First-principles data

| Crystal | Space group | System | Theory | Remark | Result | measured |
|---|---|---|---|---|---|---|
| Ti4C3N | Pm-3m | - | LDA | - | net spin moment 0.00 μB per atom | - |
| orthorhombic Ga1 La1 Mn1 | Amm2 | - | PBE | - | atomic volume 22.7 Å3/atom | - |
| orthorhombic cuprous azide | Cmcm | - | r2SCAN+rVV10 | - | net spin moment 0.00 μB per atom | - |
| tetragonal Mo1 Pd6 Zr1 | I41/amd | - | r2SCAN | - | atomic volume 15.4 Å3/atom | - |
| tetragonal Nb4 Ni1 Si1 | P4/mcc | - | r2SCAN | - | shear modulus of elasticity 110 GPa; Young's modulus 280 GPa | - |
| LiVN2 | P4/nmm | - | derived from the RPA on formation and cohesion (on PBEsol's orbitals) | - | ΔE_f per N atom (RPA) -1.55 eV | - |
| rhombohedral Al5 Mo1 | R-3c | - | PBE | - | bulk modulus 119 GPa | - |
| orthorhombic Cs1 Ni1 O3 Rb1 | Ama2 | - | r2SCAN | - | E_form -1.21 eV/atom | - |
| Ti7Cl16 | Pnnm | - | r2SCAN+rVV10 | the magnetic order is undecided | maximum local magnetic moment 1.39 μB; magnetisation μ_0M 0.00 T | - |
| tetragonal Cl3 Fe1 Rb1 | I4/mcm | - | r2SCAN | - | largest altermagnetic splitting between spin-up and spin-down bands 0.17 eV; average altermagnetic spin splitting 0.044 eV; energy of the lowest non-altermagnetic order relative to the lowest altermagnetic order -46.1 meV per magnetic atom | - |
| NaGeH3 | R3m | - | r2SCAN | - | q_Bader(H) -0.43 e | - |
| Lu3ScPt5 | P-62m | - | PBE | - | theoretical density 14.59 g/cm³; energy above the lowest-energy combination of other phases 75 meV atom⁻¹; energy of cohesion 6.07 eV/atom; electronic density of states at the Fermi level N(E_F) 0.51 per eV per atom | - |
| K2RhN2 | P-3m1 | - | r2SCAN | - | theoretical density 3.07 g/cm³; energy above the lowest-energy combination of other phases -36 meV atom⁻¹; energy of cohesion 3.50 eV/atom; electronic density of states at the Fermi level N(E_F) 0.20 per eV per atom | - |
| triclinic Cs1 F6 Re1 | P-1 | - | r2SCAN+rVV10 | the magnetic order is undecided | net spin moment 0.25 μB per atom | - |
| monoclinic Lu7 Ni2 | C2/c | - | PBE | - | atomic volume 24.7 Å3/atom | - |
| monoclinic I1 Na1 O6 Sr2 | P21/c | - | r2SCAN | - | theoretical density 5.14 g/cm³; energy of cohesion 4.28 eV/atom | - |
| tetragonal Mg1 N2 Zr1 | I41/amd | gap: HSE06, wavelength: 589, thickness: 500 | r2SCAN with independent particles and HSE06's gap, at long wavelengths | - | independent-particle refractive index in the long-wavelength limit 2.71; independent-particle birefringence Δn in the long-wavelength limit 0.045 | - |
| rhombohedral Mn1 Rh2 Si1 | R-3m | - | r2SCAN | - | theoretical density 9.04 g/cm³; energy above the lowest-energy combination of other phases 28 meV atom⁻¹; energy of cohesion 5.41 eV/atom; electronic density of states at the Fermi level N(E_F) 0.33 per eV per atom | - |
| TlFeCl3F | Amm2 | - | r2SCAN+U+rVV10 | - | theoretical density 4.40 g/cm³ | - |
| rhombohedral O6 Rb2 Sr1 Te2 | R-3m | - | r2SCAN+rVV10 | - | calculated electronic band gap 3.92 eV | - |
| melilite-type Ca2BeSi2O7 | - | - | r2SCAN | - | theoretical density 3.12 g/cm³; energy above the lowest-energy combination of other phases -11 meV atom⁻¹; energy of cohesion 6.34 eV/atom | density 3.113 g/cm³ (gugiaite) |
| monoclinic Na2 Ni2 O5 Ti1 | Pm | - | r2SCAN+U | the magnetic order is undecided | net spin moment 0.00 μB per atom | - |
| triclinic Al2 Mn7 O10 | P1 | - | r2SCAN+U | - | theoretical density 4.01 g/cm³; energy above the lowest-energy combination of other phases 86 meV atom⁻¹ | - |
| inverse spinel cupric ferrite | Imma | element: Fe | PBEsol+U+V (U and V by linear response) | - | maximum atomic moment m_max within PBEsol+U+V 3.88 μB | - |